## bare W(110), reaction [C6H5N]H* + Mo(NtBu)2(NMe2)2 → [C6H5N]Mo(NtBu)2(NMe2)* + HNMe2 (Mo(NtBu)2(NMe2)2 = bis(tert-butylimido)bis(dimethylamido)molybdenum) at a full inhibitor layer of aniline (bound by aniline → C6H6N* + ½ H2; 2.7 per nm²), 1.48 nm² cell, gas at 10 Pa
transition-state theory on optB88-vdW//r²SCAN+rVV10 results
remark: not checked against measurements; from a constrained structure, not a true saddle; with estimated vibrations
log10 of the net rate per site in s⁻¹, ignoring competing reactions (150 °C): -6.8
log10 of the net rate per site in s⁻¹, ignoring competing reactions (250 °C): -6.8
log10 of the net rate per site in s⁻¹, ignoring competing reactions (350 °C): -6.7

## OH-terminated amorphous SiO2 (4.1 OH nm⁻²), reaction C8H18O3P* + H2 → OctPO3H2 + H* at a full inhibitor layer of octylphosphonic acid (bound by OctPO3H2 + OH* → PC8H18O3* + H2O; 4.1 per nm²), 1.45 nm² periodic slab, gas held at 10 Pa
transition-state theory on ωB97M-V//r²SCAN+rVV10 results
remark: r2SCAN+rVV10 missed its lab check on layers' densities and losses; one patch of a glass that a learned potential made; the loss may only thin the layer; the reference surface relaxed to a lower form; the slab has a lower form
log10 of the net rate per site in s⁻¹, ignoring competing reactions (150 °C): -18.6
log10 of the net rate per site in s⁻¹, ignoring competing reactions (250 °C): -14.4
log10 of the net rate per site in s⁻¹, ignoring competing reactions (350 °C): -11.6
log10 of the net rate per site in s⁻¹, ignoring competing reactions (450 °C): -9.6

## Ru (0001), bare, reaction Ru(acac)3 → Ru(acac)2* + acac* (Ru(acac)3 = tris(acetylacetonato)ruthenium) at a full inhibitor layer of bis(dimethylamino)dimethylsilane (bound by SiMe2(NMe2)2 → SiC6H17N2* + ½ H2; 1.9 per nm²), less one molecule per cell,, 1.57 nm² periodic slab, gas held at 10 Pa
transition-state theory on r²SCAN+rVV10 results
remark: not checked against measurements; from a constrained structure, not a true saddle; the product can fall back, so it assumes a further step that takes 1 s; the top may be a constrained point on the way into the layer; with estimated vibrations
log10 of the net rate per site in s⁻¹, ignoring competing reactions (150 °C): -4.2
log10 of the net rate per site in s⁻¹, ignoring competing reactions (250 °C): -4.8
log10 of the net rate per site in s⁻¹, ignoring competing reactions (350 °C): -6.1

## OH-terminated amorphous Al2O3 (7.2 OH nm⁻²), reaction MoF6 → MoF5* + F* at a full inhibitor layer of ethanol (bound by EtOH + OH* → C2H5O* + H2O; 5.4 per nm²), less one molecule per cell,, 1.11 nm² periodic slab, gas held at 10 Pa
transition-state theory on optB88-vdW//r²SCAN+rVV10 results
remark: not checked against measurements; one patch of a glass that a learned potential made; other bonds change too; the inhibitors move aside, over an unknown barrier; the product can fall back, so it assumes a further step that takes 1 s; the slab has a lower form; with estimated vibrations
log10 of the net rate per site in s⁻¹, ignoring competing reactions (250 °C): -6.1